According to GGA-PBEsol, Sb<sub>2</sub>Ga<sub>2</sub>O<sub>4</sub>SeS [I4mm] (remark: doubtful: the cell and its end members may not have kept one structure) has an energy of mixing from SbGaO2S and SbGaO2Se in the P4mm structure of 5.057 meV/atom.